tetragonal Ti4CoCu8Al3 (space group P4/mmm), at 12 GPa
functional: DFT (PBEsol)
average DOS within approximately ±0.4 eV of the Fermi level: 0.772 states/eV per atom
spin polarization P close to the Fermi level: -11.16 %
maximum local spin moment: 1.167 μ_B

trigonal VMo3S7Se (space group P3m1), on the lattice of TaMo3S7Se
functional: SOGGA
average DOS within approximately ±0.4 eV of the Fermi level: 0.167 states/eV per atom
spin polarization P close to the Fermi level: -20.01 %
maximum local spin moment: 0.689 μ_B

rhombohedral Al3Se3S (space group R-3m)
functional: DFT-LDA
average DOS within approximately ±0.4 eV of the Fermi level: 0.260 states/eV per atom

orthorhombic VAu2 (space group Cmcm), -1.5% biaxial strain in the (001) plane, other dimensions held
functional: HSE06 hybrid DFT
remark: doubtful: the cells may differ in a second way, such as a distortion that only some of them made, so their differences needn't come from the stated change
average DOS within approximately ±0.4 eV of the Fermi level: 0.302 states/eV per atom

monoclinic CuAsSe4 (space group C2/c)
functional: AM05
average DOS within approximately ±0.4 eV of the Fermi level: 0.284 states/eV per atom

CaNi5AlGa (space group Cmcm)
functional: r2SCAN meta-GGA
average DOS within approximately ±0.4 eV of the Fermi level: 0.629 states/eV per atom

monoclinic Li3MgRh4Zn4 (space group Cm)
functional: DFT (PBEsol)
average DOS within approximately ±0.4 eV of the Fermi level: 0.499 states/eV per atom
Hill-averaged shear modulus GH: 40.31 GPa
modulus of elasticity (Hill average): 108.1 GPa
Poisson's ratio (Voigt–Reuss–Hill average): 0.340
polycrystalline P-wave velocity: 4.713 km/s
aggregate shear-wave velocity VS: 2.318 km/s

rhombohedral Ga3B4N4P3 (space group R3m)
functional: vdW-DF-cx
average DOS within approximately ±0.4 eV of the Fermi level: 0.099 states/eV per atom

monoclinic ordered Al0.5In0.5Bi2Se4 (space group P2/m)
functional: PBEsol+D3(BJ)
average DOS within approximately ±0.4 eV of the Fermi level: 0.379 states/eV per atom

MnFe2Pd2Ni7 (space group Pmm2), -3% biaxial strain in the (001) plane
functional: vdW-DF
average DOS within approximately ±0.4 eV of the Fermi level: 0.818 states/eV per atom
spin polarization P close to the Fermi level: -40.43 %
maximum local spin moment: 3.368 μ_B

HfZn3AlGa2 (space group C2/m), C2/m order with 33% unlike pairs
functional: r2SCAN meta-GGA
average DOS within approximately ±0.4 eV of the Fermi level: 0.263 states/eV per atom
energy measured from that of the C2/m ordering with an unlike-pair fraction of 67%: 3.313 meV per atom

cubic CrGa (space group Pm-3m), +0.8% uniaxial strain along [111]
functional: r2SCAN meta-GGA
average DOS within approximately ±0.4 eV of the Fermi level: 0.356 states/eV per atom
maximum local spin moment: 3.669 μ_B
strain energy: 0.528 meV per atom
uniaxial stress (+ tensile, − compressive): 1.482 GPa